Compound; Method; Remark; Result
I-4 InPS4(100) on Cmcm Sr3Sn2O7(100); r2SCAN+rVV10 with HSE06 band edges; -; "valence offset (film less substrate) -0.986 eV; conduction offset (film less substrate) -1.65 eV"
tetragonal iron platinum (101)/tetragonal iron(II) fluoride (101) interface; r2SCAN+rVV10 with HSE06 band edges; this method failed a lab check: a barrier's change between two metals on one substrate; "electron barrier 2.09 eV; hole barrier 1.62 eV"